First-principles data

Crystal & Space group & Method & Result \\
\hline
triclinic Mo8AuCo7Sr16O48 & #2 & r2SCAN+U & density 5.86 g/cm³; energy above competing phases 33 meV/atom \\
monoclinic PbPdBa2 & #11 & DFT (PBEsol) & density 6.99 g/cm³; states at Fermi level 0.10 per eV per atom \\
orthorhombic NbPS & #71 & r2SCAN+rVV10 & shear modulus 85 GPa; Young's modulus 216 GPa \\
orthorhombic caesium tin bromide(120) & #62 & r2SCAN+rVV10 & surface energy 0.2 J/m2 \\